We ran DD-RSH-CAM on the P_{O} defect in α-niobium(IV) oxide (16f site, 3-fold Nb coordination, ⟨d⟩ = 2.04 Å) and found that its distance from the P atom to its nearest neighbour, Nb (charge +1) is 2.27 Å, its displacement of the P atom from the lattice site (charge +1) is 0.54 Å, its distance from the P atom to its nearest neighbour, Nb (charge 0) is 2.28 Å, its displacement of the P atom from the lattice site (charge 0) is 0.65 Å, its distance from the P atom to its nearest neighbour, Nb (charge -1) is 2.21 Å and its displacement of the P atom from the lattice site (charge -1) is 0.09 Å.